- CaKCO3F, film with its surfaces parallel to the (11-20) planes, about 8 Å thick: PBE ionization energy 5.66 eV
- GaInN2 (P3m1, trigonal), (11-20)-oriented surface, 8.4 Å film: HSE06@PBE ionization energy 6.14 eV
- Ge2CO2 (I-4m2, tetragonal), nanosheet, 3 layers: PBE0@PBE ionization energy 8.73 eV
- HfSSe (C2/m), sheet, 1 layer: LDA ionization energy 5.91 eV